BaSr2S3 (space group P-3m1) | r2SCAN+rVV10 | mean electron mass: 0.44 m_e
RbAgBiBr6 (space group C2) | r2SCAN+rVV10 | mean electron mass: 12.00 m_e
hydrochlorothiazide form I (C7H8ClN3O4S2) | r2SCAN+rVV10 | mean electron mass: 15.00 m_e
CaSbF6 (space group R-3) | r2SCAN | mean electron mass: 5.50 m_e